Computed values

With DFT (r2SCAN), we obtain for Mg2Ni12P7 [P-6, No. 174] a real dielectric function ε_1(633 nm) of -2.4 and an Im(ε) at 633 nm of 16.
Calculations on HfIrPdSc [F-43m, No. 216] with DFT (r2SCAN) yield a real dielectric function ε_1(633 nm) of -6.1 and an Im(ε) at 633 nm of 9.1.
Calculations on YMo2Fe2 [I4/mmm] with DFT (r2SCAN) yield a real dielectric function ε_1(633 nm) of 14 and an Im(ε) at 633 nm of 26.
With DFT (r2SCAN), we obtain for SrNiPdSb2 [P4/nmm] a real dielectric function ε_1(633 nm) of -2.8 and an Im(ε) at 633 nm of 7.3.
Calculations on Al2IrV [P4/mmm, No. 123] with DFT (r2SCAN) yield a real dielectric function ε_1(633 nm) of 0.35 and an Im(ε) at 633 nm of 34.
With DFT (r2SCAN), we obtain for HfZrAu [P4/mmm] a real dielectric function ε_1(633 nm) of 3.5 and an Im(ε) at 633 nm of 22.
Calculations on LaPd5Ga2 [Immm] with DFT (r2SCAN) yield a real dielectric function ε_1(633 nm) of -1.4 and an Im(ε) at 633 nm of 24.
Calculations on Ba4O12Sb3Sr [Im-3m, No. 229] with DFT (r2SCAN) yield a real dielectric function ε_1(633 nm) of 3.4 and an Im(ε) at 633 nm of 0.15.
Calculations on GaMg8Sn2 [C2/m, No. 12] with DFT (r2SCAN) yield a real dielectric function ε_1(633 nm) of -14 and an Im(ε) at 633 nm of 32.
With DFT (r2SCAN), we obtain for HfZr5 [P-62m, No. 189] a real dielectric function ε_1(633 nm) of -1.6 and an Im(ε) at 633 nm of 29.
With DFT (r2SCAN), we obtain for GeMo5V6 [Immm, No. 71] a real dielectric function ε_1(633 nm) of -1.9 and an Im(ε) at 633 nm of 31.
With DFT (r2SCAN), we obtain for Al2GaRhSc3Sn2 [Amm2, No. 38] a real dielectric function ε_1(633 nm) of 5.3 and an Im(ε) at 633 nm of 21.
Calculations on CuHfNi2 [Pmmn, No. 59] with DFT (r2SCAN) yield a real dielectric function ε_1(633 nm) of 1.6 and an Im(ε) at 633 nm of 23.
With DFT (r2SCAN), we obtain for Pt3Rh3W2 [Pm, No. 6] a real dielectric function ε_1(633 nm) of 14 and an Im(ε) at 633 nm of 38.
Calculations on AsBiSc2 [P63/mmc, No. 194] with DFT (r2SCAN) yield a real dielectric function ε_1(633 nm) of 12 and an Im(ε) at 633 nm of 14.
With DFT (r2SCAN), we obtain for As3InNi4Sr2 [P-4m2, No. 115] a real dielectric function ε_1(633 nm) of -4.4 and an Im(ε) at 633 nm of 11.
Calculations on ordered La2BiSb0.5P0.5 [P2/m, No. 10] with r²SCAN+rVV10 yield a real dielectric function ε_1(633 nm) of 8.0 and an Im(ε) at 633 nm of 7.7.
Calculations on SrMg4Ga [Cmcm] with DFT (r2SCAN) yield a real dielectric function ε_1(633 nm) of -7.7 and an Im(ε) at 633 nm of 26.
With DFT (r2SCAN), we obtain for Au4Pd3Ti [Immm, No. 71] a real dielectric function ε_1(633 nm) of -11 and an Im(ε) at 633 nm of 38.
Calculations on Bi2RuZr6 [P-62m, No. 189] with DFT (r2SCAN) yield a real dielectric function ε_1(633 nm) of 1.9 and an Im(ε) at 633 nm of 21.
With DFT (r2SCAN), we obtain for Al3Co2NiZr3 [P-62m, No. 189] a real dielectric function ε_1(633 nm) of 5.6 and an Im(ε) at 633 nm of 34.
Calculations on CMgRuY2 [P4/mmm, No. 123] with DFT (r2SCAN) yield a real dielectric function ε_1(633 nm) of 0.02 and an Im(ε) at 633 nm of 21.
Calculations on La2Pd2Sr [P4/mbm, No. 127] with DFT (r2SCAN) yield a real dielectric function ε_1(633 nm) of -1.5 and an Im(ε) at 633 nm of 16.
With DFT (r2SCAN), we obtain for AuCuPdPt [P4mm, No. 99] a real dielectric function ε_1(633 nm) of -11 and an Im(ε) at 633 nm of 18.